When tetragonal Co₁₄Ni in P4₂/mnm is calculated with r2SCAN meta-GGA, the density is 9.00 g/cm3, the energy relative to competing phases is 61 meV/atom, the cohesive energy is 4.67 eV/atom and the density of states at the Fermi energy is 1.05 per eV per atom.

We ran r2SCAN meta-GGA on tetragonal MnCo₃Ga₄ in P4/mmm and found that its density is 8.68 g/cm3, its energy relative to competing phases is 53 meV/atom, its cohesive energy is 3.76 eV/atom and its density of states at the Fermi energy is 0.29 per eV per atom.